{"compound": "Nb₂Cr₂Mn₂Ga₃C₃", "space_group": "C2/c", "method": "r2SCAN", "modulus of elasticity in shear [GPa]": 98, "E-modulus [GPa]": 239}
{"compound": "L12 TaCo3", "space_group": "Pm-3m", "method": "r2SCAN", "modulus of elasticity in shear [GPa]": 91, "E-modulus [GPa]": 243}
{"compound": "MnCuGe", "space_group": "F-43m", "method": "r2SCAN", "modulus of elasticity in shear [GPa]": 42, "E-modulus [GPa]": 112}
{"compound": "ordered BeTe₀.₅Se₀.₅", "space_group": "I-42d", "method": "r2SCAN", "modulus of elasticity in shear [GPa]": 49, "E-modulus [GPa]": 119}
{"compound": "Be₂IrO₄", "space_group": "I-42d", "method": "r2SCAN", "modulus of elasticity in shear [GPa]": 82, "E-modulus [GPa]": 209}
{"compound": "Li₂Ni₅MnO₈", "space_group": "P4₂/mmc", "method": "r2SCAN+U", "modulus of elasticity in shear [GPa]": 96, "E-modulus [GPa]": 244}
{"compound": "Mn₃Ni₃N₂", "space_group": "C2", "method": "r2SCAN", "modulus of elasticity in shear [GPa]": 63, "E-modulus [GPa]": 162}
{"compound": "C15 CeOs₂", "method": "r2SCAN", "modulus of elasticity in shear [GPa]": 24, "E-modulus [GPa]": 70}
{"compound": "ordered In₀.₅Al₁.₅S₃", "space_group": "P3₁", "method": "r2SCAN", "modulus of elasticity in shear [GPa]": 22, "E-modulus [GPa]": 55}
{"compound": "BeAlAsTe", "space_group": "Pmn2₁", "method": "r2SCAN+rVV10", "modulus of elasticity in shear [GPa]": 43, "E-modulus [GPa]": 107}
{"compound": "Cu₂MgO₃", "space_group": "Pmmn", "method": "r2SCAN+U", "modulus of elasticity in shear [GPa]": 70, "E-modulus [GPa]": 174}
{"compound": "MgAuSb", "space_group": "F-43m", "method": "r2SCAN+rVV10", "modulus of elasticity in shear [GPa]": 29, "E-modulus [GPa]": 77}
{"compound": "Mg₃Ni₂Mn₃O₈", "space_group": "C222", "method": "r2SCAN+U", "modulus of elasticity in shear [GPa]": 97, "E-modulus [GPa]": 246}
{"compound": "Lu₂Fe₃Ru", "space_group": "P6₃/mmc", "method": "r2SCAN", "modulus of elasticity in shear [GPa]": 48, "E-modulus [GPa]": 127}
{"compound": "LuScVFe₃", "space_group": "P6₃mc", "method": "r2SCAN", "modulus of elasticity in shear [GPa]": 55, "E-modulus [GPa]": 137}
{"compound": "Cs₂TeI₄Cl₂", "space_group": "C2/m", "method": "r2SCAN", "modulus of elasticity in shear [GPa]": 4.8, "E-modulus [GPa]": 12.2}
{"compound": "Cr2NiIr3", "space_group": "P-62m", "method": "r2SCAN", "modulus of elasticity in shear [GPa]": 138, "E-modulus [GPa]": 350}
{"compound": "orthorhombic GdMnO₃", "method": "r2SCAN+U", "modulus of elasticity in shear [GPa]": 75, "E-modulus [GPa]": 196}
{"compound": "Be₃AlCrVO₈", "space_group": "P2₁/m", "method": "r2SCAN+U", "modulus of elasticity in shear [GPa]": 135, "E-modulus [GPa]": 337}
{"compound": "Fe₈Al", "space_group": "R-3", "method": "r2SCAN", "modulus of elasticity in shear [GPa]": 79, "E-modulus [GPa]": 203}
{"compound": "Ti5BAs3", "space_group": "P63/mcm", "method": "revTPSS", "modulus of elasticity in shear [GPa]": 120, "E-modulus [GPa]": 288}
{"compound": "NaSrNi₂Ti₈N₁₂", "space_group": "C2/m", "method": "r2SCAN", "modulus of elasticity in shear [GPa]": 84, "E-modulus [GPa]": 222}
{"compound": "Y₂Ti₂O₇", "space_group": "C2/m", "method": "r2SCAN", "modulus of elasticity in shear [GPa]": 38, "E-modulus [GPa]": 104}
{"compound": "BaCoO₃", "space_group": "Pm-3m", "method": "r2SCAN", "modulus of elasticity in shear [GPa]": 76, "E-modulus [GPa]": 194}